## Ba2P2Se6 (space group P21/c)
HSE06, with r²SCAN's spin-orbit correction results
calculated band gap in the photodiode: 3.15 eV

## ordered SrSe0.75S0.25 (space group Pm-3m)
r²SCAN+rVV10 results
density: 4.34 g/cm³
energy above competing phases: 10 meV/atom
cohesive energy: 4.77 eV/atom

## LiGd2RuO6 (space group P21/c)
r2SCAN results
remark: without scattering by spins
lattice thermal conductivity along a at 300 K by the Boltzmann equation in r2SCAN: 3.38 W/(m K)
lattice thermal conductivity along b at 300 K by the Boltzmann equation in r2SCAN: 3.44 W/(m K)
lattice thermal conductivity along c at 300 K by the Boltzmann equation in r2SCAN: 3.52 W/(m K)
mean lattice thermal conductivity with one isotope of each element at 300 K by the Boltzmann equation in r2SCAN: 3.52 W/(m K)
lattice thermal conductivity in its best direction at 300 K by the Boltzmann equation in r2SCAN: 3.71 W/(m K)

## Hf2Se (space group P63/mmc)
Eliashberg theory (on r²SCAN's linear response, with PBEsol's spin-orbit correction) results
Sommerfeld coefficient γ in r2SCAN, with any correction for spin-orbit coupling: 3.13 mJ/(mol K²)
superconducting temperature by anisotropic Eliashberg theory in r2SCAN, with any correction for spin-orbit coupling: 0.0 K
electron-phonon coupling λ in r2SCAN, with any correction for spin-orbit coupling: 0.24
superconducting temperature by isotropic Eliashberg theory in r2SCAN, with any correction for spin-orbit coupling: 0.0 K
product of λ and the phonons' mean square energy: 47.1 meV²
logarithmic mean energy of the phonons that couple in r2SCAN, with any correction for spin-orbit coupling: 12.2 meV

## SnTaS2 (space group P63/mmc)
r²SCAN+rVV10 results
spin polarisation of the current, negative for the minority spin: 0.00 %
root-mean-square Fermi velocity: 8.45 10⁵ m/s
lowest plasma frequency of any direction: 2.51 eV
resistivity times mean free path: 25.8 10⁻¹⁶ Ω m²
resistivity times mean free path, along the best axis: 19.8 10⁻¹⁶ Ω m²
resistivity times mean free path, along the worst axis: 65.9 10⁻¹⁶ Ω m²

## ordered SrIn0.5Al1.5 (space group Cm)
r2SCAN results
volume: 26.2 Å³/atom

## NaTl (space group Cmcm), (011) surface
r²SCAN+rVV10 results
surface energy: 0.41 J/m2

## corundum-type V2O3
r²SCAN+U, with HSE06's ε∞ results
static permittivity: 13.9

## KNi2Ga9 (space group P-62m), spin-orbit: if heavy
linear response in r²SCAN results
electron-phonon coupling λ in r2SCAN, with any correction for spin-orbit coupling: 0.52

## Ag3HfTe4 (space group P-43m)
r2SCAN results
shear modulus: 4 GPa
Young's modulus: 10 GPa

## BaFe2OS2 (space group Pmmn)
HSE06 results
calculated least direct gap: 2.49 eV

## TiV2O7 (space group Pa-3)
HSE06 results
energy of formation: -2.65 eV/atom

## ordered AgBTe0.5S1.5 (space group C2)
r2SCAN results
density: 5.39 g/cm³
energy above competing phases: 145 meV/atom
cohesive energy: 3.84 eV/atom

## Bi2OSe2 (space group C2/m)
strained cells' levels (r²SCAN, without spin-orbit coupling) results
electrons' deformation potential: 2.4 eV

## Ba4Sc3O10 (space group I4/mmm)
r2SCAN results
remark: the magnetic order is undecided
largest atomic moment: 0.34 μB
magnetisation: 0.13 T
size of the spin polarisation at Fermi level: 100 %
lead of parallel spins over the best other order: 4 meV per magnetic atom

## SnSiTe3 (space group P-31m)
r2SCAN results
bulk modulus: 19 GPa

## Zr4Ni3Rh (space group Pmm2), (111) face, without spin polarization
r2SCAN results
surface energy: 1.77 J/m2

## cristobalite-like BPO4
r²SCAN+rVV10 results
static permittivity: 4.8

## Cu4AuAl (space group C2/m), (11-2) face
r2SCAN results
surface energy: 1.32 J/m2

## NaSc2S3 (space group P63/mmc), (0001) face
r2SCAN results
work function: 1.58 eV

## Mg3Se2S (space group Cc)
HSE06 results
calculated band gap: 3.83 eV

## LiTbS2 (space group R-3m)
r2SCAN results
electron-phonon coupling λ with 0.05 holes per atom in r2SCAN: 0.212
logarithmic mean energy of the phonons that couple with 0.05 holes per atom in r2SCAN: 16.3 meV
superconducting temperature by anisotropic theory with 0.05 holes per atom in r2SCAN: 0.0 K
superconducting temperature with 0.05 holes per atom in r2SCAN: 0.0 K

## Sr2CaGe2N2 (space group P21/m)
r2SCAN results
density: 4.32 g/cm³
energy above competing phases: 22 meV/atom
cohesive energy: 4.12 eV/atom
states at Fermi level: 0.14 per eV per atom

## NiPd2Te2 (space group Ibam)
PBEsol results
bulk modulus: 114 GPa

## Ag4(SO4)Te (space group P213)
r2SCAN results
net moment: 0.00 μB/atom

## AgCuZnGeTe4 (space group I-4)
an optimally tuned hybrid with spin-orbit coupling results
calculated band gap: 0.84 eV

## Sr2Au3Bi (space group P21/m)
PBEsol results
density: 10.57 g/cm³
energy above competing phases: 30 meV/atom
states at Fermi level: 0.48 per eV per atom

## Fe2Ir (space group I4/mmm), (110) surface
r2SCAN results
surface energy: 2.57 J/m2

## Y4PtCu3 (space group Pmm2)
r2SCAN results
net moment: 0.00 μB/atom

## Zr4BN (space group I-4m2)
phonons alone in r²SCAN, at 300 K results
mean free path of electrons at 300 K in r2SCAN: 2.8 nm

## calcite CaCO3 (space group R-3c)
r²SCAN+rVV10 results
bulk modulus: 87 GPa
experiment: bulk modulus = 74.7 GPa (adiabatic)

## Na2TeO3 (space group P-3)
HSE06 results
calculated least direct gap: 4.76 eV
calculated band gap with spin-orbit coupling: 4.57 eV
density: 3.98 g/cm³
energy above competing phases: 46 meV/atom